lithium iridium oxide (LiIr2O4) (#10) by r²SCAN → calculated energy gap 0.00 eV
titanium tungsten oxide (TiWO5) (#85) by r²SCAN → calculated energy gap 2.92 eV
zirconium iridium tin telluride (Zr2Ir2SnTe) (#115) by r²SCAN → calculated energy gap 1.23 eV
Ag2SiS3 (#9) by HSE06 → calculated energy gap 2.65 eV